First-principles data

formula; symmetry; case; functional; remark; result
Au3 Fe3 Mo1 Sn1 Zn1; P4mm, #99; -; r²SCAN; -; mean atomic volume 16.1 Å³/atom
Os3 Zr1; Pm-3m, #221; -; r²SCAN; -; mean atomic volume 15.6 Å³/atom
Ca1 Mg4 Te5; C2/m, #12; -; r2SCAN+rVV10; the crystal is unstable; energy change ΔE on separating out solid tellurium 1.96 eV per Te atom
O9 Sb2 Sr4; P321, #150; -; GW (G0W0 from r2SCAN); -; calculated E_gap 5.65 eV
Co1 Hf1 V2; R3m, #160; no spin; r²SCAN; -; mean atomic volume 14.3 Å³/atom
Fe6 Sc1 Si6; P6/mmm, #191; -; PBEsol; -; mean atomic volume 11.9 Å³/atom
Cu1 Hf1 Pt1; Cmcm, #63; -; r²SCAN; -; "ρ 14.80 g/cm3; energy above the lowest-energy combination of other phases -3 meV per atom; atomisation energy per atom 6.16 eV per atom; N(EF) 0.35 per eV per atom"
Li3Co4Ni3Ga8; Cmmm; -; PBEsol; the magnetic order is undecided; net magnetic moment μ 0.00 Bohr magnetons per atom